Computed values

Substitutional mercury on the gallium site (site 2 of 2) in In$_3$Ga$_2$As$_4$Sb in No. 160 (1/8 substitution) was studied in DFT (PBEsol) (remark: doubtful), where its total spin moment per cell equals 0.383 Bohr magnetons and its largest local magnetic moment (spin contribution) equals 0.036 Bohr magnetons.